Formula  System  Theory  Mean distance to the nearest neighbour [Å]  Height between the outermost atoms [Å]  Distance from a replaced site to the nearest atom of the rest of the film [Å]
HfAuAg  (110) slab, roughly 8 Å in thickness, outermost Ag sites occupied by Cd  PBEsol  2.839  5.917  2.889